1. amorphous Si3N4 surface with 4.3 NH2 and 4.3 NH groups per nm², O atom (in CO2; bonded to C; accepting 2 H bonds from N) of reacted CO2 (turned into CH2NO2 (with NH2 from the slab, on Si)), coverage 0.86 per nm²: r²SCAN+rVV10 (remark: one small patch, and a learned potential made the glass; the surface is metastable, as it has a lower form; other products may be lower) bond length O-C 1.22 Å, shortest hydrogen-bond length from H to its acceptor (accepted from N) 2.16 Å, height above the adsorbate-free surface's top heavy atom 0.4 Å
2. CH3C(CH3)N* dissociation to CH3C(CH2)N* + H* at the (321) surface of molybdenum: r²SCAN+rVV10//rev-vdW-DF2 (remark: the same calculation in rev-vdW-DF2 missed its lab check) activation barrier from the adsorbed reactant 0.06 eV
3. amorphous In-Ga-Zn-O (In:Ga:Zn = 3:1:2), O atom (bonded to 1 In, 1 Ga and 1 Zn at 1.83 to 2.04 Å), defect-free, quenched sample 5: HSE06 on r²SCAN geometries (remark: such values missed their lab check; a learned potential made the glass) quadrupole coupling C_Q of ¹⁷O 4.17 MHz
4. tungsten oxytetrafluoride (WOF4) (I4, No. 79): rev-vdW-DF2 (remark: not checked against measurements; has imaginary modes) harmonic enthalpy of formation at 298 K (from solid W and O2 gas at 1 bar and F2 gas at 1 bar) -2.669 eV/atom